Task: estimate the PBE0-D3(BJ)//ωB97X-D3(BJ) result for the gas-phase dissociative ionization e⁻ + IrMeF → IrMe + F⁺ + 2 e⁻ (remark: not checked against measurements; a ground state's spin is unsure).
Answer: reaction threshold energy from thermochemistry at 0 K 21.46 eV

Q: What does PBE0-D3(BJ)//ωB97X-D3(BJ) give for the gas-phase dissociative ionization e⁻ + Me2SO → CH3SO + CH3⁺ + 2 e⁻ (parent molecule: dimethyl sulfoxide) (remark: not checked against measurements)?
A: The reaction threshold energy from thermochemistry at 0 K is 12.16 eV.

Task: estimate the PBE0-D3(BJ)//ωB97X-D3(BJ) result for H-atom loss on electron ionization of gaseous CH2 (products: CH⁺ + H + 2 e⁻) (remark: not checked against measurements).
Answer: reaction threshold energy from thermochemistry at 0 K 15.49 eV

Task: estimate the r2SCAN-D4//ωB97X-D3(BJ) result for the gas-phase dissociative electron attachment e⁻ + HfCl3(OSiMe3) → HfCl3⁻ + OSiMe3 (remark: not checked against measurements).
Answer: reaction threshold energy from thermochemistry at 0 K 4.91 eV